MoW (#47), -4.5% biaxial strain parallel to (100) | PBEsol | mean atomic volume 15 Å³/atom
CdCoFeCr (#216) | PBEsol | mean atomic volume 14 Å³/atom
BiSbSTe2 (#8), +0.8% biaxial strain parallel to (100) | PBE+D3(BJ) | mean atomic volume 30 Å³/atom
Ga5PAs3Sb (#160) | PBEsol | mean atomic volume 23 Å³/atom
SiGe (Pmm2), +3% biaxial strain in the (001) plane | LDA | mean atomic volume 22 Å³/atom
WMoO6 (Amm2), +1.5% uniaxial strain along [010] | r2SCAN | mean atomic volume 14 Å³/atom
GaInAsSb (#25), -1.2% uniaxial deformation along [100] | PBE | mean atomic volume 30 Å³/atom
Ni3Ca2O5 (#71) | PBE | mean atomic volume 11 Å³/atom